DFT results

| compound | space group | method | ε<sub>2</sub>^inter(3 eV) | ε<sub>2</sub>^inter(5 eV) |
|---|---|---|---|---|
| SrYGa2 | P4/mmm | DFT (r2SCAN) | 10 | 5.1 |
| MoCr<sub>2</sub>MnAl<sub>2</sub> | P4mm, tetragonal | DFT (r2SCAN) | 19 | 9.5 |